Computed values

V7S8 [C2/m]
functional: r2SCAN
ΔE_f: -1.30 eV/atom

Hf9V11Si10 [P4], (001) face
functional: r2SCAN
surface energy γ: 2.40 J/m²

Sm2Sc2SnSiO [C2/m]
functional: r2SCAN
ΔE_f: -1.56 eV/atom

MgZr2Cu2 [P4/mbm], (101) face
functional: r2SCAN
surface energy γ: 1.75 J/m²

TiPt5Si [P4/mmm]
functional: r2SCAN
bulk modulus B_0: 239 GPa

Hf6Pb3C4 [P63/mmc]
functional: PBEsol
ΔE_f: -0.72 eV/atom

HfAl8C7 [R-3m]
functional: r²SCAN, harmonic
lowest zone-centre optical mode frequency calculated with r2SCAN (negative if imaginary): 73 cm-1
highest Γ-point phonon frequency without LO-TO splitting (r2SCAN): 880 cm-1
lowest wavenumber of the cell-doubling phonons calculated with r2SCAN (negative if imaginary): 37 cm-1
phonon ω_min (r2SCAN, negative if imaginary, else 0): 0 cm-1
highest phonon frequency calculated with r2SCAN: 880 cm-1
⟨ω_ph⟩ (r2SCAN): 458 cm-1

LaI2F [I4/m], (100) face
functional: r²SCAN+rVV10
surface energy γ: 0.09 J/m²

MgNi7Ti4O16 [R-3m]
functional: HSE06
remark: the magnetic order is undecided
maximum local magnetic moment: 1.71 μB
volume magnetization μ_0M: 0.56 T

BaPbBi4NiTiSi12O36 [P312]
functional: r2SCAN
calculated band gap: 1.64 eV

K16N15ClO16F32 [Cm]
functional: r²SCANh
density: 2.26 g/cc

InP2O2N3 [Cm], (010) face
functional: r2SCAN
ionisation energy: 5.71 eV